When HF2⁻ attack on a Ga(NH2)2(NH3)-NHGa(NH2)2(NH3) cluster representing GaN with Ga–N bond rupture in aqueous medium (3 further explicit waters, etchant at 1 mol/L, a path on which the metal first binds the new group) is calculated with r²SCAN-D4/SMD//B3LYP-D4 (remark: this method missed its lab check; the change with temperature is unreliable; the metal has fewer neighbors than in many solids, so may react far more easily than its film; the metal may hold too few waters; ωB97M-V's barriers on metals are below measured ones; forms with a further bridge, which can be much lower, were left out), the log10 of the Eyring rate per bond in s⁻¹ (80 °C, 1 mol/L of etchant) is 5.0.